Simulation summary

When I41/amd TiO2(112) on Pa-3 PtP2(110) is calculated with r2SCAN+rVV10 with HSE06 band edges, the valence band offset (TiO₂ relative to PtP₂) is -2.66 eV and the conduction band offset (TiO₂ relative to PtP₂) is -0.824 eV.

We ran r2SCAN+rVV10 with HSE06 band edges on a hexagonal lanthanum fluoride selenide (0001)/hexagonal yttrium fluorosulfide (0001) heterostructure, lattice match 3 and found that its valence band offset (LaSeF relative to YSF) is -0.205 eV and its conduction band offset (LaSeF relative to YSF) is -1.29 eV.

We ran r2SCAN+rVV10 with HSE06 band edges on Fdd2 Au2O3(010) on I41/amd TiO2(101) and found that its valence band offset (Au₂O₃ relative to TiO₂) is 0.846 eV and its conduction band offset (Au₂O₃ relative to TiO₂) is -0.246 eV.

We ran r2SCAN+rVV10 with HSE06 band edges on a cubic strontium oxide (100)/NaCl-type terbium nitride (100) heterostructure (remark: 4f levels left out) and found that its valence band offset (SrO relative to TbN) is -2.70 eV and its conduction band offset (SrO relative to TbN) is 1.35 eV.

When a chalcopyrite copper indium telluride (110)/chalcopyrite-type zinc tin antimonide (110) heterostructure is calculated with r2SCAN+rVV10 with HSE06 band edges, the valence band offset (CuInTe₂ relative to ZnSnSb₂) is -0.400 eV and the conduction band offset (CuInTe₂ relative to ZnSnSb₂) is 0.0691 eV.

We ran r2SCAN+rVV10 with HSE06 band edges on I-42d CuInTe2(110) on P3121 Te(10-10) and found that its valence band offset (CuInTe₂ relative to Te) is 0.0564 eV and its conduction band offset (CuInTe₂ relative to Te) is 0.476 eV.

We ran r2SCAN+rVV10 with HSE06 band edges on a monoclinic hafnium triselenide (10-1)/tetragonal AlInAs₂(100) [zincblende (110)] heterostructure and found that its valence band offset (HfSe₃ relative to AlInAs₂) is 1.24 eV and its conduction band offset (HfSe₃ relative to AlInAs₂) is 0.666 eV.

When F-43m BeS(110) on Im-3 IrAs3(110) is calculated with r2SCAN+rVV10 with HSE06 band edges, the valence band offset (BeS relative to IrAs₃) is -2.91 eV and the conduction band offset (BeS relative to IrAs₃) is 0.444 eV.

When a cubic boron nitride (110)/indium monoselenide (0001) [P-6m2] heterostructure is calculated with r2SCAN+rVV10 with HSE06 band edges, the valence band offset (BN relative to InSe) is -2.11 eV and the conduction band offset (BN relative to InSe) is 2.58 eV.

When a tetragonal lead titanate (100)/orthorhombic calcium stannate (010) heterostructure is calculated with r2SCAN+rVV10 with HSE06 band edges, the valence band offset (PbTiO₃ relative to CaSnO₃) is 1.46 eV and the conduction band offset (PbTiO₃ relative to CaSnO₃) is 0.112 eV.

When an orthorhombic strontium zinc oxide (101)/hexagonal InGaO₃(10-12) heterostructure, lattice match 3 is calculated with r2SCAN+rVV10 with HSE06 band edges, the valence band offset (SrZnO₂ relative to InGaO₃) is 1.34 eV and the conduction band offset (SrZnO₂ relative to InGaO₃) is 1.90 eV.

When a t-HfO₂(101)/rhombohedral Bi₂Te₂Se(0001) heterostructure is calculated with r2SCAN+rVV10 with HSE06 band edges, the valence band offset (HfO₂ relative to Bi₂Te₂Se) is -2.54 eV and the conduction band offset (HfO₂ relative to Bi₂Te₂Se) is 3.47 eV.

We ran r2SCAN+rVV10 with HSE06 band edges on Pmn21 AgCu2PS4(110) on R-3m RbTbS2(10-11) (remark: 4f levels left out) and found that its valence band offset (AgCu₂PS₄ relative to RbTbS₂) is 0.255 eV and its conduction band offset (AgCu₂PS₄ relative to RbTbS₂) is -0.377 eV.

When P-3m1 Nd2O3(0001) on P63mc ZnO(0001)B, fit 2 is calculated with r2SCAN+rVV10 with HSE06 band edges (remark: 4f levels left out), the valence band offset (Nd₂O₃ relative to ZnO) is 0.549 eV and the conduction band offset (Nd₂O₃ relative to ZnO) is 3.30 eV.

When a cubic gallium antimonide (110)/orthorhombic aluminum tantalate (010) heterostructure is calculated with r2SCAN+rVV10 with HSE06 band edges, the valence band offset (GaSb relative to AlTaO₄) is 3.31 eV and the conduction band offset (GaSb relative to AlTaO₄) is -1.05 eV.

We ran r2SCAN+rVV10 with HSE06 band edges on a tetragonal terbium oxytelluride (103)/cubic germanium(110) heterostructure (remark: 4f levels left out) and found that its valence band offset (Tb₂O₂Te relative to Ge) is -1.28 eV and its conduction band offset (Tb₂O₂Te relative to Ge) is -0.187 eV.

We ran r2SCAN+rVV10 with HSE06 band edges on P3121 Te(10-10) on Cmcm InVO4(011), fit 2 and found that its valence band offset (Te relative to InVO₄) is 2.96 eV and its conduction band offset (Te relative to InVO₄) is -1.28 eV.

When a tetragonal strontium disulfide (001)/tetragonal germanium dioxide (100) heterostructure, lattice match 2 is calculated with r2SCAN+rVV10 with HSE06 band edges, the valence band offset (SrS₂ relative to GeO₂) is 2.22 eV and the conduction band offset (SrS₂ relative to GeO₂) is 0.848 eV.

When a hexagonal molybdenum disulfide (0001)/orthorhombic palladium tetrafluoride (110) heterostructure, lattice match 2 is calculated with r2SCAN+rVV10 with HSE06 band edges, the valence band offset (MoS₂ relative to PdF₄) is 1.69 eV and the conduction band offset (MoS₂ relative to PdF₄) is 0.185 eV.

We ran r2SCAN+rVV10 with HSE06 band edges on an orthorhombic InGaN₂(100) [wurtzite (11-20)]/orthorhombic calcium stannate (010) heterostructure and found that its valence band offset (InGaN₂ relative to CaSnO₃) is 1.75 eV and its conduction band offset (InGaN₂ relative to CaSnO₃) is -0.867 eV.

When a trigonal Rb₂PtC₂(11-20)/rhombohedral alumina(01-12) heterostructure is calculated with r2SCAN+rVV10 with HSE06 band edges, the valence band offset (Rb₂PtC₂ relative to Al₂O₃) is 3.34 eV and the conduction band offset (Rb₂PtC₂ relative to Al₂O₃) is -3.37 eV.

When a cubic gallium phosphide (110)/rhombohedral bismuth triiodide (01-12) heterostructure, lattice match 3 is calculated with r2SCAN+rVV10 with HSE06 band edges, the valence band offset (GaP relative to BiI₃) is 1.14 eV and the conduction band offset (GaP relative to BiI₃) is 1.35 eV.

When a tetragonal Sr₄As₂O(001)/hexagonal molybdenum diselenide (0001) heterostructure is calculated with r2SCAN+rVV10 with HSE06 band edges, the valence band offset (Sr₄As₂O relative to MoSe₂) is 0.847 eV and the conduction band offset (Sr₄As₂O relative to MoSe₂) is 1.19 eV.

When R-3m SnSb2Te4(0001) on Pnma Sb2S3(100) is calculated with r2SCAN+rVV10 with HSE06 band edges, the valence band offset (SnSb₂Te₄ relative to Sb₂S₃) is 0.799 eV and the conduction band offset (SnSb₂Te₄ relative to Sb₂S₃) is -0.767 eV.

When a cubic zinc sulfide (100)/orthorhombic Bi₂GeO₅(110) heterostructure, lattice match 3 is calculated with r2SCAN+rVV10 with HSE06 band edges, the valence band offset (ZnS relative to Bi₂GeO₅) is 1.11 eV and the conduction band offset (ZnS relative to Bi₂GeO₅) is 0.985 eV.

When a cubic gallium arsenide (110)/cubic barium oxide (100) heterostructure, lattice match 2 is calculated with r2SCAN+rVV10 with HSE06 band edges, the valence band offset (GaAs relative to BaO) is -0.365 eV and the conduction band offset (GaAs relative to BaO) is -2.29 eV.

We ran r2SCAN+rVV10 with HSE06 band edges on a cubic strontium titanate (100)/rhombohedral sodium yttrium sulfide (10-14) heterostructure and found that its valence band offset (SrTiO₃ relative to NaYS₂) is -1.67 eV and its conduction band offset (SrTiO₃ relative to NaYS₂) is -1.52 eV.

We ran r2SCAN+rVV10 with HSE06 band edges on an α-Ge₃N₄(10-10)/cubic germanium(110) heterostructure and found that its valence band offset (Ge₃N₄ relative to Ge) is -1.38 eV and its conduction band offset (Ge₃N₄ relative to Ge) is 1.77 eV.

Measurements on the interface of SrF2 with InP find a valence band offset of 6.4 eV (in size, (001) face, photoemission) and a conduction band offset of 3.46 eV (in size, (001) face, photoemission). We ran r2SCAN+rVV10 with HSE06 band edges on Fm-3m SrF2(110) on F-43m InP(100), fit 4 and found that its valence band offset (SrF₂ relative to InP) is -5.29 eV and its conduction band offset (SrF₂ relative to InP) is 2.40 eV.

When P-4m2 Si3Ge(110) [diamond structure (100)] on R-3c Ba3W2O9(11-23) is calculated with r2SCAN+rVV10 with HSE06 band edges, the valence band offset (Si₃Ge relative to Ba₃W₂O₉) is 3.98 eV and the conduction band offset (Si₃Ge relative to Ba₃W₂O₉) is -0.115 eV.

We ran r2SCAN+rVV10 with HSE06 band edges on R-3m BaSiF6(11-20) on R-3m RbLuSe2(10-14) and found that its valence band offset (BaSiF₆ relative to RbLuSe₂) is -5.57 eV and its conduction band offset (BaSiF₆ relative to RbLuSe₂) is 2.09 eV.

When a cubic xenon(100)/β-BeO₂H₂(011) heterostructure is calculated with r2SCAN+rVV10 with HSE06 band edges, the valence band offset (Xe relative to BeO₂H₂) is -0.0362 eV and the conduction band offset (Xe relative to BeO₂H₂) is -0.670 eV.